{"compound": "amorphous SiO₂ surface at a coverage of 4.1 OH per nm²", "system": "C atom (in a molecule with no bond to the surface; bonded to 2 H and 2 C; 1.3 Å below the adsorbate-free surface's top heavy atom) of intact adsorbed BuSH, at a coverage of 0.69/nm²", "method": "PBEsol ΔSCF on r²SCAN+rVV10 geometries", "remark": "its lab check passed, but had no case like this; one small patch, and a learned potential made the glass; the surface is metastable, as it has a lower form", "C 1s XPS binding energy referred to the vacuum level of the surface before adsorption and calibrated to a single measured peak [eV]": 289.86}
{"compound": "hydrolytic cleavage of the silicon–oxygen bond of the SiO₂ model compound SiF₃-OSi(OH)₂F by H₃O⁺ in aqueous acid", "system": "3 additional explicit H₂O, etchant at 1 mol L⁻¹, associative reaction path", "method": "ωB97M-V/SMD//B3LYP-D4", "remark": "this method missed its lab check; in ωB97M-V/SMD it lies below a neighboring minimum, so is no barrier from that side; probably too high, as the hydronium must stay beside the bond", "Gibbs energy ΔG of transition state 3 (hydrogen transfer step) with respect to infinitely separated reactants at 25 °C [kJ/mol]": 63.7}
{"compound": "gaseous Rh(O2CH)2", "system": "name: bis(formato)rhodium", "method": "ωB97M-V//ωB97X-D3(BJ)", "remark": "not checked against measurements", "vertical IP [eV]": 9.58, "vertical electron affinity [eV]": 1.83, "adiabatic electron affinity [eV]": 2.01, "vertical detachment energy (VDE) of the anion [eV]": 2.21}
{"compound": "a-SiC:H with 42 at.% H (modeled as Si₄₀C₄₄H₆₀)", "system": "across 5 models of 144 atoms each", "method": "r²SCAN on r²SCAN+rVV10 geometries", "remark": "the glass is a bond-switching model", "calculated median Γ-point band gap including tail states [eV]": 3.10}
{"compound": "gas-phase reaction Al(C2H5)Cl2 → AlHCl2 + C2H4", "method": "optB88-vdW//PBE0-D3(BJ)", "remark": "the same calculation in ωB97M-V missed its lab check", "ΔrH(298 K) [kJ/mol]": 119.5}
{"compound": "wurtzite GaN", "space_group": "P63mc", "system": "Al migration by the interstitial mechanism, path: the lowest for long-range travel within one plane, charge +1", "method": "r²SCAN", "remark": "not checked against measurements", "migration energy ΔEm [eV]": 1.52}
{"compound": "the aqueous cleavage of the Si-Si bond of SiH(OH)2-SiH3 (a cluster model of silicon) by HF", "system": "3 further explicit waters, etchant at 1 mol/L, an alternative to the lowest path found, associative path", "method": "DLPNO-CCSD(T)/CBS//B3LYP-D4 plus ωB97M-V/SMD solvation", "remark": "this method missed its lab check", "overall free-energy barrier ΔG‡ (25 °C, largest climb from the reactants or any earlier minimum) [kJ/mol]": 89.8}
{"compound": "baddeleyite (zirconium(IV) oxide)", "system": "hydrogen–nitrogen defect pair (Hᵢ–N_O), charge -1, spin 1/2, on the O site with 3 Zr at a mean 2.09 Å, about C1 symmetry, nucleus: Zr with 7 O at 2.03 to 2.28 Å, 3.35 Å from the atom with the most spin", "method": "PBEsol on HSE06 geometries", "remark": "not checked against measurements; this charge is never the stable one", "quadrupolar coupling constant of ⁹¹Zr [MHz]": -21.9}